{"formula": "AgCuSc2S4", "sg": "I-42m, No. 121", "xc": "r2SCAN+D3(BJ)", "directionally averaged hole effective mass (harmonic mean) [mₑ]": 1.278, "highest Γ-point phonon frequency of the simulation cell [1/cm]": 354.3}
{"formula": "K2CdGeSe4", "sg": "I-4, No. 82", "xc": "r2SCAN+SOC", "directionally averaged hole effective mass (harmonic mean) [mₑ]": 0.702}
{"formula": "BaCdLa2O5", "sg": "Immm", "xc": "r2SCAN+D3(BJ)-ATM", "directionally averaged hole effective mass (harmonic mean) [mₑ]": 1.059}
{"formula": "Cd2HgBe2Te5", "sg": "R3m, No. 160", "xc": "r2SCAN meta-GGA", "directionally averaged hole effective mass (harmonic mean) [mₑ]": 0.290}
{"formula": "ordered Sn0.5Ge0.5S0.25Se0.75", "sg": "Pm, No. 6", "xc": "rVV10", "directionally averaged hole effective mass (harmonic mean) [mₑ]": 0.398, "GH [GPa]": 15.80, "E_Hill [GPa]": 40.17, "Voigt-Reuss-Hill Poisson ratio ν_VRH": 0.271}
{"formula": "LiTlO", "sg": "R-3m, No. 166", "xc": "rev-vdW-DF2", "remark": "doubtful", "directionally averaged hole effective mass (harmonic mean) [mₑ]": 1.007}
{"formula": "Y4SeS3Cl4", "sg": "Fmm2", "xc": "DFT-LDA", "remark": "doubtful", "directionally averaged hole effective mass (harmonic mean) [mₑ]": 0.560}
{"formula": "Ti2PtNiGe2", "sg": "R3m, No. 160", "xc": "r2SCAN meta-GGA", "directionally averaged hole effective mass (harmonic mean) [mₑ]": 0.925}
{"formula": "SrAl2Te2Se2", "sg": "Pnc2", "xc": "mTASK", "directionally averaged hole effective mass (harmonic mean) [mₑ]": 0.456}
{"formula": "ordered Sr2Se0.5S2.5", "sg": "Cm, No. 8", "xc": "r2SCAN meta-GGA", "directionally averaged hole effective mass (harmonic mean) [mₑ]": 0.609}
{"formula": "ordered Mg0.5Hg0.5S", "sg": "P-4m2, No. 115", "xc": "DFT-LDA", "directionally averaged hole effective mass (harmonic mean) [mₑ]": 0.338}
{"formula": "Li2ZrI6", "sg": "R-3, No. 148", "xc": "rev-vdW-DF2", "directionally averaged hole effective mass (harmonic mean) [mₑ]": 0.755}
{"formula": "SnZrCl6", "sg": "R-3, No. 148", "xc": "AM05", "directionally averaged hole effective mass (harmonic mean) [mₑ]": 0.999, "GH [GPa]": 8.95, "E_Hill [GPa]": 20.51, "elastic tensor component C11 [GPa]": 19.18, "elastic tensor component C12 [GPa]": -1.28}
{"formula": "BiTeS2", "sg": "C2", "xc": "rVV10", "directionally averaged hole effective mass (harmonic mean) [mₑ]": 0.492}
{"formula": "InAsS3Se", "sg": "P1, No. 1", "xc": "MGGAC", "directionally averaged hole effective mass (harmonic mean) [mₑ]": 1.013}
{"formula": "NaAgIn2Se3Te", "sg": "P1, No. 1", "xc": "r2SCAN meta-GGA", "directionally averaged hole effective mass (harmonic mean) [mₑ]": 0.366, "highest Γ-point phonon frequency of the simulation cell [1/cm]": 213.5}
{"formula": "Pd2SiGeS6", "sg": "Cm", "xc": "rVV10", "directionally averaged hole effective mass (harmonic mean) [mₑ]": 0.999, "GH [GPa]": 13.09, "E_Hill [GPa]": 34.34, "highest Γ-point phonon frequency of the simulation cell [1/cm]": 516.2, "ΔE_mix vs. C2/m PdGeS3 and C2/m PdSiS3 [meV per atom]": 1.228, "Voigt-Reuss-Hill Poisson ratio ν_VRH": 0.311}
{"formula": "BaBi2S2O4", "sg": "C2, No. 5", "xc": "PBEsol+D3(BJ)", "directionally averaged hole effective mass (harmonic mean) [mₑ]": 1.504}
{"formula": "BeHgZn2S4", "sg": "R3m, No. 160", "xc": "r2SCAN+D3(BJ)+SOC", "directionally averaged hole effective mass (harmonic mean) [mₑ]": 0.552}
{"formula": "CaMg2AsP", "sg": "P3m1", "case": "1 + 1 superlattice", "xc": "MGGAC", "directionally averaged hole effective mass (harmonic mean) [mₑ]": 0.411}
{"formula": "ordered AuGaS1.5Se0.5", "sg": "C2, No. 5", "xc": "GAM", "directionally averaged hole effective mass (harmonic mean) [mₑ]": 1.079, "GH [GPa]": 14.93, "E_Hill [GPa]": 36.80, "Voigt-Reuss-Hill Poisson ratio ν_VRH": 0.232, "longitudinal wave velocity of the polycrystalline aggregate [km/s]": 2.693, "aggregate shear-wave velocity VS [km/s]": 1.591}
{"formula": "NaScPb2O6", "sg": "R3, No. 146", "xc": "r2SCAN meta-GGA", "remark": "doubtful", "directionally averaged hole effective mass (harmonic mean) [mₑ]": 3.149}
{"formula": "LiSbTe2", "sg": "R-3m, No. 166", "xc": "mBJ", "directionally averaged hole effective mass (harmonic mean) [mₑ]": 0.608}
{"formula": "ordered Cd0.75Zn0.25S0.75Te0.25", "sg": "Pm, No. 6", "xc": "r2SCAN meta-GGA", "directionally averaged hole effective mass (harmonic mean) [mₑ]": 0.334}